Formula & Case & Functional & Remark & Result \\
\hline
N vacancy near the SiO$_2$/polar-GaN interfaces & 5.9 Å into the GaN from interface 2, the N face, (000-1), of GaN against SiO2 & HISS & one site in one model; a metastable level in HSE06; an unsure charge correction; the same calculation in HSE06 missed its lab check & thermodynamic charge-state transition energy (+3/+2) from the valence band top of GaN 1.20 eV \\
Si on Ga's site with added H near the interface of Al2SiO5 on GaN(0001) & 3.5 Å into the GaN from interface 1, the Ga face, (0001), of GaN against Al2SiO5 & HISS & one site in one model; one charge is only metastable; the passivant doesn't stay bonded at the defect; the same calculation in HSE06 missed its lab check & thermodynamic charge-state transition energy (+2/+1) from the valence band top of GaN 4.07 eV \\
dangling bond on a Si atom bonded to three N, with Br added, near the interface of Si$_3$N$_4$ on the polar orientations of GaN & 1.0 Å into the amorphous Si3N4 from interface 2, the N face, (000-1), of GaN against Si3N4 & HISS & one site in one model; a lower structure may be missing; the defect moves or rebonds away from this site; the same calculation in HSE06 missed its lab check & thermodynamic charge-state transition energy (+1/0) from the valence band top of GaN 2.08 eV \\
F_N substitutional defect near the Al$_2$O$_3$/GaN(0001) interface & 0.4 Å into the GaN from interface 1, the Ga face, (0001), of GaN against Al2O3 & TASK & one site in one model; a metastable level in HSE06; includes a wider rearrangement of the stack; the same calculation in HSE06 missed its lab check & thermodynamic charge-state transition energy (+1/0) from the valence band top of GaN 1.37 eV; thermodynamic charge-state transition energy (-1/-2) from the valence band top of GaN 2.63 eV \\
Si on Ga's site with added H near the interface of pseudomorphic Al0.25Ga0.75N on GaN(0001) & 4.2 Å into the Al0.25Ga0.75N from interface 1, the Ga face, (0001), of GaN against Al0.25Ga0.75N & r2SCAN & one site in one model; a metastable level in HSE06; the passivant doesn't stay bonded at the defect; the same calculation in HSE06 missed its lab check & thermodynamic charge-state transition energy (+1/0) from the valence band top of GaN 0.84 eV \\
Ga vacancy near the interface of coherently strained Al$_{0.5}$Ga$_{0.5}$N on GaN(0001) & 6.2 Å into the GaN from interface 1, the Ga face, (0001), of GaN against Al0.5Ga0.5N, at a site bonded to 4 N & TASK & one site in one model; one charge is only metastable; the defect moves or rebonds away from this site; the same calculation in HSE06 missed its lab check & thermodynamic charge-state transition energy (+4/+3) from the valence band top of GaN -0.40 eV \\
Ga dangling bond (backed by three N) with Ge in place of the Ga near the interface of HfO2 on GaN(0001) & 0.7 Å into the GaN from interface 1, the Ga face, (0001), of GaN against HfO2 & HISS & one site in one model; the same calculation in HSE06 missed its lab check & thermodynamic charge-state transition energy (+2/+1) from the valence band top of GaN 1.67 eV; thermodynamic charge-state transition energy (+1/0) from the valence band top of GaN 2.15 eV \\